Computed values

TPSS run on HfTa2Fe3 [P4/mmm] finished: density of states within about 0.2 eV of the Fermi level = 0.721 states/eV per atom, spin polarisation near the Fermi level = 68.27 %, largest spin moment on one atom = 1.076 μB
DFT-PBEsol run on FeMnNbSc [P4₂/mmc] finished: volume = 14 Å³ per atom
DFT-PBEsol run on Pt2Pb3Se3Te2 [R-3m] finished: volume = 25 Å³ per atom
DFT-r2SCAN run on Zr₂LaMg₃ [P4/mmm] (remark: doubtful) finished: density of states within about 0.2 eV of the Fermi level = 1.012 states/eV per atom